Calculated properties

Q: What does PET-OMat-S (machine-learned potential) give for Sn4Ge2PbSi (Cm)?
A: The volume is 32.0 Å³/atom.